According to r²SCAN, tetragonal PtSr2Ba2 (P4/mmm) has a plasma frequency of 2.63 eV, a rms Fermi velocity of 4.28 ×10⁵ m/s, a resistivity times mean free path of 32.2 ×10⁻¹⁶ Ω m², a lowest plasma frequency of 2.56 eV, a highest plasma frequency of 2.66 eV and a resistivity times mean free path along best axis of 31.0 ×10⁻¹⁶ Ω m².
According to r²SCAN, Y2ZnIn3 (Pmm2) has a plasma frequency of 4.13 eV, a rms Fermi velocity of 5.86 ×10⁵ m/s, a resistivity times mean free path of 17.7 ×10⁻¹⁶ Ω m², a lowest plasma frequency of 3.70 eV, a highest plasma frequency of 4.75 eV and a resistivity times mean free path along best axis of 13.9 ×10⁻¹⁶ Ω m².
According to r²SCAN, orthorhombic SnRh2La2 (Immm) has a plasma frequency of 3.82 eV, a rms Fermi velocity of 3.98 ×10⁵ m/s, a resistivity times mean free path of 14.6 ×10⁻¹⁶ Ω m², a lowest plasma frequency of 2.95 eV, a highest plasma frequency of 4.80 eV and a resistivity times mean free path along best axis of 10.1 ×10⁻¹⁶ Ω m².
At the r²SCAN+U level, CuPtO2 (Pmmm) shows a plasma frequency of 3.64 eV, a rms Fermi velocity of 4.23 ×10⁵ m/s, a resistivity times mean free path of 17.7 ×10⁻¹⁶ Ω m², a lowest plasma frequency of 1.52 eV, a highest plasma frequency of 5.59 eV and a resistivity times mean free path along best axis of 9.32 ×10⁻¹⁶ Ω m².
According to r²SCAN, tetragonal PtNi2Sb (P4/mmm) has a plasma frequency of 4.08 eV, a rms Fermi velocity of 4.41 ×10⁵ m/s, a resistivity times mean free path of 13.9 ×10⁻¹⁶ Ω m², a lowest plasma frequency of 2.29 eV, a highest plasma frequency of 4.73 eV and a resistivity times mean free path along best axis of 10.6 ×10⁻¹⁶ Ω m².
At the r²SCAN level, orthorhombic Pd3Rh3Ti2 (Pmmm) shows a plasma frequency of 4.50 eV, a rms Fermi velocity of 3.51 ×10⁵ m/s, a resistivity times mean free path of 9.33 ×10⁻¹⁶ Ω m², a lowest plasma frequency of 3.85 eV, a highest plasma frequency of 4.89 eV and a resistivity times mean free path along best axis of 7.72 ×10⁻¹⁶ Ω m².
At the r²SCAN level, orthorhombic Zn5Pt5Y2 (Pmmm) shows a plasma frequency of 5.00 eV, a rms Fermi velocity of 6.33 ×10⁵ m/s, a resistivity times mean free path of 13.7 ×10⁻¹⁶ Ω m², a lowest plasma frequency of 4.07 eV, a highest plasma frequency of 6.16 eV and a resistivity times mean free path along best axis of 9.51 ×10⁻¹⁶ Ω m².
According to r²SCAN, orthorhombic CoErC2 (Amm2) has a plasma frequency of 2.29 eV, a rms Fermi velocity of 2.55 ×10⁵ m/s, a resistivity times mean free path of 25.9 ×10⁻¹⁶ Ω m², a lowest plasma frequency of 2.07 eV, a highest plasma frequency of 2.59 eV and a resistivity times mean free path along best axis of 18.9 ×10⁻¹⁶ Ω m².
According to r²SCAN, tetragonal MnAgSeF2 (P4/mmm) has a plasma frequency of 4.29 eV, a rms Fermi velocity of 7.12 ×10⁵ m/s, a resistivity times mean free path of 19.7 ×10⁻¹⁶ Ω m², a lowest plasma frequency of 2.76 eV, a highest plasma frequency of 4.88 eV and a resistivity times mean free path along best axis of 15.7 ×10⁻¹⁶ Ω m².
According to r²SCAN, monoclinic Ru2Sr2BP2 (C2/m) has a plasma frequency of 3.42 eV, a rms Fermi velocity of 5.15 ×10⁵ m/s, a resistivity times mean free path of 23.1 ×10⁻¹⁶ Ω m², a lowest plasma frequency of 1.47 eV, a highest plasma frequency of 5.15 eV and a resistivity times mean free path along best axis of 10.3 ×10⁻¹⁶ Ω m².
At the r²SCAN level, tetragonal PtLa2CaBa (P4/mmm) shows a plasma frequency of 2.69 eV, a rms Fermi velocity of 3.48 ×10⁵ m/s, a resistivity times mean free path of 24.8 ×10⁻¹⁶ Ω m², a lowest plasma frequency of 2.39 eV, a highest plasma frequency of 2.83 eV and a resistivity times mean free path along best axis of 22.8 ×10⁻¹⁶ Ω m².
At the r²SCAN level, tetragonal AgPd5Te (P4/mmm) shows a plasma frequency of 5.00 eV, a rms Fermi velocity of 6.65 ×10⁵ m/s, a resistivity times mean free path of 13.9 ×10⁻¹⁶ Ω m², a lowest plasma frequency of 4.52 eV, a highest plasma frequency of 5.85 eV and a resistivity times mean free path along best axis of 10.1 ×10⁻¹⁶ Ω m².
At the r²SCAN level, triclinic V4RhS8 (P-1) shows a plasma frequency of 0.51 eV, a rms Fermi velocity of 1.26 ×10⁵ m/s, a resistivity times mean free path of 260 ×10⁻¹⁶ Ω m², a lowest plasma frequency of 0.35 eV, a highest plasma frequency of 0.69 eV and a resistivity times mean free path along best axis of 168 ×10⁻¹⁶ Ω m².
According to r²SCAN, tetragonal NbTiGe (P4/nmm) has a plasma frequency of 2.88 eV, a rms Fermi velocity of 3.26 ×10⁵ m/s, a resistivity times mean free path of 21.4 ×10⁻¹⁶ Ω m², a lowest plasma frequency of 2.67 eV, a highest plasma frequency of 2.98 eV and a resistivity times mean free path along best axis of 20.2 ×10⁻¹⁶ Ω m².
At the r²SCAN level, SrCu3Si (P4/nmm) shows a plasma frequency of 5.22 eV, a rms Fermi velocity of 5.92 ×10⁵ m/s, a resistivity times mean free path of 11.8 ×10⁻¹⁶ Ω m², a lowest plasma frequency of 4.60 eV, a highest plasma frequency of 6.28 eV and a resistivity times mean free path along best axis of 9.05 ×10⁻¹⁶ Ω m².
At the r²SCAN level, monoclinic AgSb3S6 (P21/m) shows a plasma frequency of 1.56 eV, a rms Fermi velocity of 2.25 ×10⁵ m/s, a resistivity times mean free path of 50.4 ×10⁻¹⁶ Ω m², a lowest plasma frequency of 0.90 eV, a highest plasma frequency of 2.29 eV and a resistivity times mean free path along best axis of 23.5 ×10⁻¹⁶ Ω m².
At the r²SCAN level, orthorhombic BiIn6La (Cmmm) shows a plasma frequency of 5.49 eV, a rms Fermi velocity of 7.74 ×10⁵ m/s, a resistivity times mean free path of 13.6 ×10⁻¹⁶ Ω m², a lowest plasma frequency of 5.22 eV, a highest plasma frequency of 5.71 eV and a resistivity times mean free path along best axis of 12.6 ×10⁻¹⁶ Ω m².
According to r²SCAN, BiZnF6 (R-3) has a plasma frequency of 2.09 eV, a rms Fermi velocity of 3.08 ×10⁵ m/s, a resistivity times mean free path of 35.0 ×10⁻¹⁶ Ω m², a lowest plasma frequency of 1.95 eV, a highest plasma frequency of 2.35 eV and a resistivity times mean free path along best axis of 28.4 ×10⁻¹⁶ Ω m².
According to r²SCAN, Pd5TlSe (P4/mmm) has a plasma frequency of 3.35 eV, a rms Fermi velocity of 4.04 ×10⁵ m/s, a resistivity times mean free path of 19.8 ×10⁻¹⁶ Ω m², a lowest plasma frequency of 3.29 eV, a highest plasma frequency of 3.48 eV and a resistivity times mean free path along best axis of 19.5 ×10⁻¹⁶ Ω m².
At the r²SCAN level, orthorhombic Sn3AuCa4 (Pmm2) shows a plasma frequency of 2.59 eV, a rms Fermi velocity of 3.60 ×10⁵ m/s, a resistivity times mean free path of 29.2 ×10⁻¹⁶ Ω m², a lowest plasma frequency of 1.37 eV, a highest plasma frequency of 3.46 eV and a resistivity times mean free path along best axis of 17.1 ×10⁻¹⁶ Ω m².
At the r²SCAN level, orthorhombic RuEuB4 (Pbam) shows a plasma frequency of 2.01 eV, a rms Fermi velocity of 2.02 ×10⁵ m/s, a resistivity times mean free path of 29.3 ×10⁻¹⁶ Ω m², a lowest plasma frequency of 1.54 eV, a highest plasma frequency of 2.63 eV and a resistivity times mean free path along best axis of 16.5 ×10⁻¹⁶ Ω m².
According to r²SCAN, orthorhombic Pd2CaSr (Amm2) has a plasma frequency of 2.41 eV, a rms Fermi velocity of 4.22 ×10⁵ m/s, a resistivity times mean free path of 42.0 ×10⁻¹⁶ Ω m², a lowest plasma frequency of 2.17 eV, a highest plasma frequency of 2.75 eV and a resistivity times mean free path along best axis of 30.7 ×10⁻¹⁶ Ω m².
According to r²SCAN, ScCo2 (Fd-3m) has a plasma frequency of 3.59 eV, a rms Fermi velocity of 2.69 ×10⁵ m/s, a resistivity times mean free path of 12.5 ×10⁻¹⁶ Ω m² and a spin polarisation of current of 37 %.
At the r²SCAN level, tetragonal Pd14TiZr (P4/mmm) shows a plasma frequency of 3.96 eV, a rms Fermi velocity of 3.20 ×10⁵ m/s, a resistivity times mean free path of 12.2 ×10⁻¹⁶ Ω m², a lowest plasma frequency of 3.48 eV, a highest plasma frequency of 4.17 eV and a resistivity times mean free path along best axis of 11.4 ×10⁻¹⁶ Ω m².
At the r²SCAN level, cubic AlVNbTi (F-43m) shows a plasma frequency of 3.22 eV, a rms Fermi velocity of 4.43 ×10⁵ m/s, a resistivity times mean free path of 21.1 ×10⁻¹⁶ Ω m² and a spin polarisation of current of -100 %.
According to r²SCAN, orthorhombic RhPd2S4 (Imma) has a plasma frequency of 2.52 eV, a rms Fermi velocity of 2.70 ×10⁵ m/s, a resistivity times mean free path of 22.4 ×10⁻¹⁶ Ω m², a lowest plasma frequency of 2.37 eV, a highest plasma frequency of 2.73 eV and a resistivity times mean free path along best axis of 18.7 ×10⁻¹⁶ Ω m².
At the r²SCAN level, tetragonal PdNi15Ge4 (P4/mmm) shows a plasma frequency of 2.20 eV, a rms Fermi velocity of 1.66 ×10⁵ m/s, a resistivity times mean free path of 21.4 ×10⁻¹⁶ Ω m², a lowest plasma frequency of 1.47 eV, a highest plasma frequency of 2.49 eV and a resistivity times mean free path along best axis of 16.4 ×10⁻¹⁶ Ω m².
At the r²SCAN level, tetragonal Al5FeTi (P4/mmm) shows a plasma frequency of 3.33 eV, a rms Fermi velocity of 3.99 ×10⁵ m/s, a resistivity times mean free path of 18.8 ×10⁻¹⁶ Ω m², a lowest plasma frequency of 3.11 eV, a highest plasma frequency of 3.43 eV and a resistivity times mean free path along best axis of 17.5 ×10⁻¹⁶ Ω m².
At the r²SCAN level, tetragonal GaInZr4 (P4/mcc) shows a plasma frequency of 3.51 eV, a rms Fermi velocity of 3.45 ×10⁵ m/s, a resistivity times mean free path of 14.8 ×10⁻¹⁶ Ω m², a lowest plasma frequency of 3.03 eV, a highest plasma frequency of 4.32 eV and a resistivity times mean free path along best axis of 10.8 ×10⁻¹⁶ Ω m².
According to r²SCAN, tetragonal Ga12NiLa2 (P4/nbm) has a plasma frequency of 3.85 eV, a rms Fermi velocity of 6.87 ×10⁵ m/s, a resistivity times mean free path of 26.4 ×10⁻¹⁶ Ω m², a lowest plasma frequency of 2.26 eV, a highest plasma frequency of 4.44 eV and a resistivity times mean free path along best axis of 20.7 ×10⁻¹⁶ Ω m².
At the r²SCAN level, cubic CuY8Se7 (Fm-3m) shows a plasma frequency of 3.42 eV, a rms Fermi velocity of 4.28 ×10⁵ m/s and a resistivity times mean free path of 20.5 ×10⁻¹⁶ Ω m².
According to r²SCAN, orthorhombic Al3GaLa2 (Fmmm) has a plasma frequency of 3.50 eV, a rms Fermi velocity of 4.74 ×10⁵ m/s, a resistivity times mean free path of 20.0 ×10⁻¹⁶ Ω m², a lowest plasma frequency of 2.89 eV, a highest plasma frequency of 3.81 eV and a resistivity times mean free path along best axis of 17.2 ×10⁻¹⁶ Ω m².